DFT results

- ordered Al0.25In0.75P0.25Sb0.625As0.125 (Cm): PET-OMAD-S (machine-learned potential) E_form -0.12 eV atom⁻¹
- Br4Cs2I2Nb (I4/mmm): DFT (r2SCAN) E_form -1.55 eV atom⁻¹
- Mn6SSeTe4 (P3m1): MS0 (remark: doubtful: it includes the strain energy of another functional's geometry) E_form -0.49 eV atom⁻¹
- Zn7MgSe7Te (P3m1): OFR2 (remark: doubtful: it includes the strain energy of another functional's geometry) E_form -0.77 eV atom⁻¹
- CaK2Se4Ti (P1): DFT (r2SCAN) E_form -1.61 eV atom⁻¹
- ordered Sc2Se0.5S0.5Te2 (Pm): r²SCAN+D3(BJ) E_form -1.60 eV atom⁻¹
- YSeCl (Pmmn): DFT (r2SCAN) (remark: doubtful: it includes the strain energy of another functional's geometry) E_form -2.41 eV atom⁻¹
- Ga4Ta3 (Immm): DFT (r2SCAN) E_form -0.09 eV atom⁻¹
- ordered PtGe0.5Si0.5 (P4/nmm): mBEEF E_form -0.56 eV atom⁻¹
- BeSeTeZn (P3m1): hybrid DFT (HSE06) E_form -0.64 eV atom⁻¹
- CClN (R3m): r²SCAN+D3(BJ) E_form 0.29 eV atom⁻¹
- MgNV3 (Pm-3m): hybrid DFT (HSE06) (remark: doubtful: it includes the strain energy of another functional's geometry) E_form -0.46 eV atom⁻¹
- Ga2IrLa (Cmcm): hybrid DFT (HSE06) E_form -0.83 eV atom⁻¹
- Co4CuTa (F-43m): DFT (r2SCAN) (remark: doubtful: it includes the strain energy of another functional's geometry) E_form 0.00 eV atom⁻¹
- Ag2P2S7 (C2/m): hybrid DFT (HSE06) (remark: doubtful: it includes the strain energy of another functional's geometry) E_form 0.12 eV atom⁻¹
- CoHfSi2V (I-4m2): DFT (r2SCAN) (remark: doubtful: it relaxed to a cell whose proportions differ from the given one's by over 8%) E_form -0.03 eV atom⁻¹